Zr2IrAl3 intermetallic (#166), (01-15) surface plane by r2SCAN → E_surf 2.06 J/m^2
Ag2Cd2P3S9(001) slab (#5) by r2SCAN → E_surf 0.04 J/m^2